| formula | space group | case | method | remark | result |
|---|---|---|---|---|---|
| HfTi₂Hg₃ | P4/mmm, tetragonal | - | DFT-r2SCAN | - | density of electronic states g(E) within roughly 0.2 eV on either side of the Fermi level 0.551 states/eV per atom |
| Nb₄AuSiC₂ | P6̄m2, hexagonal | - | optB88-vdW | - | density of electronic states g(E) within roughly 0.2 eV on either side of the Fermi level 0.561 states/eV per atom |
| Be₂Sn₂P₃Sb | C2, monoclinic | - | DFT-r2SCAN | - | hole effective mass mh* harmonically averaged over directions 0.181 mₑ |
| MgZnO2 | R3m | at 4 GPa | DFT-PBEsol | - | static dielectric constant ε0 7.4 |
| SnTi2S2Se4 | C2 | - | optB86b-vdW | doubtful: it includes the strain energy of another functional's geometry | formation energy from the elements -0.91 eV atom⁻¹ |
| Na₂CsNbO₄ | I4̄2m, tetragonal | -3% biaxial strain in the (001) plane, other dimensions held | r2SCAN+D3(BJ) | without LO-TO splitting | highest optical phonon frequency at Γ 830 1/cm |
| Li₃TaSe₄ | P4̄3m, cubic | - | DFT-PBEsol | - | compression modulus 10 GPa |
| KNa₃N₄Cl₂ | Cm, monoclinic | - | PET-MAD-S 1.6 (machine-learned potential) | - | shear sound speed (polycrystalline) 2.653 km s⁻¹; Debye temperature derived from elastic moduli 331.7 K |
| La2Ge2Se | R-3m | at 8 GPa | DFT-PBEsol | - | theoretical Eg 0.00 eV |
| w-BN | P63mc | +2.4% uniaxial strain along [1-100] | GFN1-xTB (tight binding) | - | energy relative to the unstrained structure 8.892 meV/atom; tension-positive uniaxial stress 19.83 GPa |
| Al₂NP | Cm, monoclinic | -2% uniaxial strain along [100] | DFT-PBEsol | doubtful: the gap is so narrow that the bands may be crossed or inverted | theoretical Eg 0.11 eV |
| HfAgGa₂ | P4/mmm, tetragonal | - | DFT (LDA) | doubtful | mean carrier speed at the Fermi energy 7.100 10⁵ m/s |
| Cu2CdSiS2TeSe | P1 | - | DFT-PBEsol | - | formation energy from the elements -0.38 eV atom⁻¹ |
| Sr₂ZnAs₂ | P3m1, trigonal | - | DFT-PBEsol | - | compression modulus 38 GPa |
| Hf₂FeRh | P4/mmm, tetragonal | - | DFT-PBEsol | - | magnetic moment per atom 0.16 μB per atom |
| Au₂Al | C2/m, monoclinic | - | rVV10 | - | density of electronic states g(E) within roughly 0.2 eV on either side of the Fermi level 0.252 states/eV per atom |
| HfTaAg | P4/nmm, tetragonal | - | DFT-r2SCAN | - | formation energy from the elements -0.04 eV atom⁻¹ |
| Cd₂YSnN | P4/mmm, tetragonal | - | DFT-PBEsol | - | compression modulus 87 GPa |
| Na2ScInCl6 | R3 | - | PET-OMat-S (machine-learned potential) | - | formation energy from the elements -1.91 eV atom⁻¹ |
| LiNi₂IO₆ | R3, rhombohedral | - | DFT-PBEsol | without LO-TO splitting | highest optical phonon frequency at Γ 589 1/cm |
| ZrMoC2 | P63/mmc | - | SG4 | - | density of electronic states g(E) within roughly 0.2 eV on either side of the Fermi level 0.036 states/eV per atom |
| HfMoTi₂Si₄ | Pm, monoclinic | - | DFT-PBEsol | - | density of electronic states g(E) within roughly 0.2 eV on either side of the Fermi level 0.545 states/eV per atom; shear modulus (VRH average) 98.24 GPa; modulus of elasticity (Hill average) 247.3 GPa; νH 0.259; polycrystalline longitudinal sound velocity 6.690 km s⁻¹; shear sound speed (polycrystalline) 3.816 km s⁻¹ |
| PtRuNi₂Si₂ | P4mm, tetragonal | - | DFT-PBEsol | - | C33 395.1 GPa; C44 86.77 GPa; νH 0.376 |
| CoPd5 | P-62m | +1.5% biaxial strain in the (10-10) plane | PET-OMat-S (machine-learned potential) | - | lowest zone-centre optic mode frequency (negative when imaginary) 84.17 1/cm |